According to WC, CsPbClBr2 [P4/mmm] has a min. optical phonon freq. at Γ (imag. as negative) of -33.05 1/cm.